First-principles data

r²SCAN gives YNbON2 in Pmc21 a density of states effective mass for electrons of 3.0 m0, an effective conduction band density of states (300 K) of 1.3e+20 per cm³, an energy of the next conduction band above the lowest one of 0.41 eV, a mh* of 1.2 m0, a valence band DOS mass of 2.4 m0 and an effective density of states at the valence band edge at room temperature of 9.6e+19 per cm³.
r²SCAN gives copper(III) fluoride in P6322, No. 182 a density of states effective mass for electrons of 8.8 m0, an effective conduction band density of states (300 K) of 6.6e+20 per cm³, a gap to the next-higher conduction band in the same spin channel of 0.05 eV, a mh* of 3.0 m0, a valence band DOS mass of 4.8 m0 and an effective density of states at the valence band edge at room temperature of 2.6e+20 per cm³.
r2SCAN+rVV10 gives K4AgAt3 in Cmmm a density of states effective mass for electrons of 0.63 m0, an effective conduction band density of states (300 K) of 1.3e+19 per cm³, an energy of the next conduction band above the lowest one of 0.90 eV, a mh* of 1.8 m0, a valence band DOS mass of 2.8 m0 and an effective density of states at the valence band edge at room temperature of 1.2e+20 per cm³.
r²SCAN predicts that Ac1 Cs3 O8 V2 in P-3m1, No. 164 has a density of states effective mass for electrons of 2.3 m0, an effective conduction band density of states (300 K) of 8.7e+19 per cm³, an energy of the next conduction band above the lowest one of 0.00 eV, a mh* of 8.8 m0, a valence band DOS mass of 21 m0 and an effective density of states at the valence band edge at room temperature of 2.4e+21 per cm³.
r²SCAN predicts that Al1 Ba1 F1 O4 Sr2 in I4/mcm, No. 140 has a density of states effective mass for electrons of 1.9 m0, an effective conduction band density of states (300 K) of 6.4e+19 per cm³, an energy of the next conduction band above the lowest one of 0.45 eV, a mh* of 2.1 m0, a valence band DOS mass of 4.1 m0 and an effective density of states at the valence band edge at room temperature of 2.1e+20 per cm³.
r²SCAN gives Yb2CuGe4O12 in P-1 a density of states effective mass for electrons of 20 m0, an effective conduction band density of states (300 K) of 2.2e+21 per cm³, a gap to the next-higher conduction band in the same spin channel of 0.05 eV, a ΔE from CBM to opposite-spin CBM of 1.25 eV, a mh* of 3.6 m0 and a valence band DOS mass of 3.9 m0.
r2SCAN+rVV10 predicts that As1 I1 Ra2 in R-3m, No. 166 has a density of states effective mass for electrons of 1.1 m0, an effective conduction band density of states (300 K) of 2.9e+19 per cm³, an energy of the next conduction band above the lowest one of 1.70 eV, a mh* of 7.0 m0, a valence band DOS mass of 14 m0 and an effective density of states at the valence band edge at room temperature of 1.4e+21 per cm³.
r²SCAN gives Cu1 Mn1 S2 Tl1 in I-4m2, No. 119 a density of states effective mass for electrons of 0.40 m0, an effective conduction band density of states (300 K) of 6.4e+18 per cm³, a gap to the next-higher conduction band in the same spin channel of 0.19 eV, a mh* of 1.6 m0, a valence band DOS mass of 3.8 m0 and an effective density of states at the valence band edge at room temperature of 1.9e+20 per cm³.
r2SCAN+rVV10 predicts that At2 Hg1 O2 Sr2 in C2/m, No. 12 has a density of states effective mass for electrons of 0.33 m0, an effective conduction band density of states (300 K) of 4.7e+18 per cm³, an energy of the next conduction band above the lowest one of 1.78 eV, a mh* of 0.73 m0, a valence band DOS mass of 1.3 m0 and an effective density of states at the valence band edge at room temperature of 3.5e+19 per cm³.
r2SCAN+rVV10 gives C28H24Cd2N6O12 in P-1 a density of states effective mass for electrons of 11 m0, an effective conduction band density of states (300 K) of 9e+20 per cm³, an energy of the next conduction band above the lowest one of 0.00 eV, a mh* of 5.7 m0, a valence band DOS mass of 5.6 m0 and an effective density of states at the valence band edge at room temperature of 3.3e+20 per cm³.
r²SCAN gives Sc2SeS2 in Immm a density of states effective mass for electrons of 0.68 m0, an effective conduction band density of states (300 K) of 1.4e+19 per cm³, an energy of the next conduction band above the lowest one of 0.60 eV, a mh* of 0.47 m0, a valence band DOS mass of 0.59 m0 and an effective density of states at the valence band edge at room temperature of 1.1e+19 per cm³.
r2SCAN+rVV10 gives Br8 Ga2 In1 Rb1 in P-3, No. 147 a density of states effective mass for electrons of 0.46 m0, an effective conduction band density of states (300 K) of 7.9e+18 per cm³, an energy of the next conduction band above the lowest one of 0.68 eV, a mh* of 1.9 m0, a valence band DOS mass of 4.7 m0 and an effective density of states at the valence band edge at room temperature of 2.6e+20 per cm³.
r2SCAN+rVV10 gives C9H11Br2NO5 in P-1, No. 2 a density of states effective mass for electrons of 7.8 m0, an effective conduction band density of states (300 K) of 5.5e+20 per cm³, an energy of the next conduction band above the lowest one of 0.15 eV, a mh* of 4.2 m0, a valence band DOS mass of 6.0 m0 and an effective density of states at the valence band edge at room temperature of 3.7e+20 per cm³.
r2SCAN+rVV10 predicts that Na3LaAc2S6 in C2/m has a density of states effective mass for electrons of 1.5 m0, an effective conduction band density of states (300 K) of 4.4e+19 per cm³, an energy of the next conduction band above the lowest one of 0.37 eV, a mh* of 1.9 m0, a valence band DOS mass of 6.3 m0 and an effective density of states at the valence band edge at room temperature of 4e+20 per cm³.
r2SCAN+rVV10 gives Ag2 Br6 Na1 Sc1 in R3, No. 146 a density of states effective mass for electrons of 9.0 m0, an effective conduction band density of states (300 K) of 6.8e+20 per cm³, an energy of the next conduction band above the lowest one of 0.02 eV, a mh* of 2.1 m0, a valence band DOS mass of 8.9 m0 and an effective density of states at the valence band edge at room temperature of 6.6e+20 per cm³.
r²SCAN predicts that Au1 F6 Ra1 in P-1, No. 2 has a density of states effective mass for electrons of 21 m0, an effective conduction band density of states (300 K) of 2.5e+21 per cm³, a gap to the next-higher conduction band in the same spin channel of 0.00 eV, a mh* of 44 m0, a valence band DOS mass of 23 m0 and an effective density of states at the valence band edge at room temperature of 2.7e+21 per cm³.
r2SCAN+rVV10 predicts that C14H19ClO in P21/m, No. 11 has a density of states effective mass for electrons of 4.3 m0, an effective conduction band density of states (300 K) of 2.3e+20 per cm³, an energy of the next conduction band above the lowest one of 0.58 eV, a valence band DOS mass of 24 m0, an effective density of states at the valence band edge at room temperature of 2.9e+21 per cm³ and a VB1–VB2 splitting of 0.00 eV.
r²SCAN predicts that F6 H1 Ir1 K1 in P1, No. 1 has a density of states effective mass for electrons of 16 m0, an effective conduction band density of states (300 K) of 1.6e+21 per cm³, a gap to the next-higher conduction band in the same spin channel of 2.10 eV, a ΔE from CBM to opposite-spin CBM of 1.72 eV, a mh* of 13 m0 and a valence band DOS mass of 16 m0.
r²SCAN gives Al1 Fe1 Ir1 Zr1 in F-43m, No. 216 a density of states effective mass for electrons of 4.3 m0, an effective conduction band density of states (300 K) of 2.2e+20 per cm³, an energy of the next conduction band above the lowest one of 0.00 eV, a mh* of 0.40 m0, a valence band DOS mass of 1.0 m0 and an effective density of states at the valence band edge at room temperature of 2.5e+19 per cm³.
r2SCAN+rVV10 predicts that ferric hypophosphite in R-3, No. 148 has a density of states effective mass for electrons of 22 m0, an effective conduction band density of states (300 K) of 2.5e+21 per cm³, a gap to the next-higher conduction band in the same spin channel of 0.00 eV, a ΔE from CBM to opposite-spin CBM of 0.04 eV, a mh* of 5.9 m0 and a valence band DOS mass of 7.7 m0.
r2SCAN+rVV10 gives Ba2 Cd2 O2 S1 Te1 in P3m1, No. 156 a density of states effective mass for electrons of 0.31 m0, an effective conduction band density of states (300 K) of 4.4e+18 per cm³, an energy of the next conduction band above the lowest one of 1.47 eV, a mh* of 0.75 m0, a valence band DOS mass of 2.2 m0 and an effective density of states at the valence band edge at room temperature of 8.1e+19 per cm³.
r²SCAN predicts that K2Cu3RhF12 in C2 has a density of states effective mass for electrons of 8.3 m0, an effective conduction band density of states (300 K) of 6e+20 per cm³, a gap to the next-higher conduction band in the same spin channel of 0.80 eV, a mh* of 37 m0, a valence band DOS mass of 18 m0 and an effective density of states at the valence band edge at room temperature of 2e+21 per cm³.
r2SCAN+rVV10 gives Ca2 Se4 Si1 in P21/m, No. 11 a density of states effective mass for electrons of 0.65 m0, an effective conduction band density of states (300 K) of 1.3e+19 per cm³, an energy of the next conduction band above the lowest one of 0.12 eV, a mh* of 0.66 m0, a valence band DOS mass of 0.85 m0 and an effective density of states at the valence band edge at room temperature of 1.9e+19 per cm³.
r²SCAN predicts that Ge1 Pt2 Sn1 Zr2 in Pm, No. 6 has a density of states effective mass for electrons of 2.1 m0, an effective conduction band density of states (300 K) of 7.9e+19 per cm³, an energy of the next conduction band above the lowest one of 0.00 eV, a mh* of 0.76 m0, a valence band DOS mass of 2.4 m0 and an effective density of states at the valence band edge at room temperature of 9.2e+19 per cm³.
r²SCAN gives B1 O4 V1 in P-1, No. 2 a density of states effective mass for electrons of 10 m0, an effective conduction band density of states (300 K) of 8.3e+20 per cm³, an energy of the next conduction band above the lowest one of 0.03 eV, a mh* of 5.9 m0, a valence band DOS mass of 5.2 m0 and an effective density of states at the valence band edge at room temperature of 3e+20 per cm³.
r²SCAN predicts that Dy3 Ga1 Ni1 Se7 in P63, No. 173 has a density of states effective mass for electrons of 5.1 m0, an effective conduction band density of states (300 K) of 2.9e+20 per cm³, a gap to the next-higher conduction band in the same spin channel of 0.00 eV, a mh* of 2.3 m0, a valence band DOS mass of 2.7 m0 and an effective density of states at the valence band edge at room temperature of 1.1e+20 per cm³.
r²SCAN predicts that Ba1 Be1 O4 Si1 in Cm, No. 8 has a density of states effective mass for electrons of 0.51 m0, an effective conduction band density of states (300 K) of 9.3e+18 per cm³, an energy of the next conduction band above the lowest one of 2.24 eV, a mh* of 2.0 m0, a valence band DOS mass of 3.9 m0 and an effective density of states at the valence band edge at room temperature of 2e+20 per cm³.
r2SCAN+U predicts that BaMnV2O8 in P-3 has a density of states effective mass for electrons of 14 m0, an effective conduction band density of states (300 K) of 1.3e+21 per cm³, a gap to the next-higher conduction band in the same spin channel of 0.00 eV, a ΔE from CBM to opposite-spin CBM of 0.39 eV, a mh* of 5.1 m0 and a valence band DOS mass of 11 m0.
r2SCAN+U gives K1 Mn1 O5 Y2 in Immm, No. 71 a density of states effective mass for electrons of 1.7 m0, an effective conduction band density of states (300 K) of 5.8e+19 per cm³, a gap to the next-higher conduction band in the same spin channel of 2.03 eV, a mh* of 2.9 m0, a valence band DOS mass of 4.8 m0 and an effective density of states at the valence band edge at room temperature of 2.6e+20 per cm³.
r²SCAN gives RbPrCr2O8 in P-3m1 a density of states effective mass for electrons of 3.6 m0, an effective conduction band density of states (300 K) of 1.7e+20 per cm³, an energy of the next conduction band above the lowest one of 0.00 eV, a mh* of 4.6 m0, a valence band DOS mass of 7.0 m0 and an effective density of states at the valence band edge at room temperature of 4.6e+20 per cm³.
r²SCAN gives La1 Li1 S3 Sr1 in Pnma, No. 62 a density of states effective mass for electrons of 0.92 m0, an effective conduction band density of states (300 K) of 2.2e+19 per cm³, an energy of the next conduction band above the lowest one of 0.36 eV, a mh* of 1.3 m0, a valence band DOS mass of 1.7 m0 and an effective density of states at the valence band edge at room temperature of 5.3e+19 per cm³.
r²SCAN predicts that Ba3 O6 Rh1 Sc1 in R-3c, No. 167 has a density of states effective mass for electrons of 9.0 m0, an effective conduction band density of states (300 K) of 6.8e+20 per cm³, an energy of the next conduction band above the lowest one of 0.00 eV, a mh* of 4.3 m0, a valence band DOS mass of 7.5 m0 and an effective density of states at the valence band edge at room temperature of 5.1e+20 per cm³.